First-principles data

r2SCAN+D3 run on LiZr3I6 [No. 2] finished: calculated E_g = 0.25 eV